Computed values

## hydroxyl-covered monoclinic HfO2(-111) with OH densities of 2.3 nm⁻² (terminal) and 2.3 nm⁻² (bridging), surface Hf atom (bonded to 7 O and H; 2.0 Å below the adsorbate-free surface's top heavy atom) beside intact adsorbed SiH3(NEt2), coverage = 0.76/nm2
r²SCAN ΔSCF on r²SCAN+rVV10 geometries results
remark: its lab check passed, but had no case like this; less sure for a transition metal in a compound
core-level Hf 4f7/2 binding-energy shift (relative to the substrate's own line): 0.09 eV
initial-state part of the Hf 4f7/2 shift (relative to the substrate's own line): 0.10 eV
final-state (screening) part of the Hf 4f7/2 shift (relative to the substrate's own line): -0.01 eV